DFT results

We ran DFT-LDA on a 2D sheet of BiSbSe2Te (No. 160) (2L) (remark: doubtful) and found that its ionization potential is 5.8 eV.
When the (11-20) surface of ZnHgTe2 (R3m) (9.1 Å film) is calculated with GGA-PBE, the ionization potential is 5.1 eV.
When the (10-10) surface plane of NiAs-type AuSn (slab thickness = 7.5 Å) is calculated with GGA-PBEsol, the DOS near EF (about ±0.2 eV) is 0.537 states/eV per atom.
When the (100) surface plane of intermetallic TaMo2 (No. 69) (slab thickness = 6.3 Å) is calculated with EAM (force field), the surface energy per unit area is 2.5 J m-2.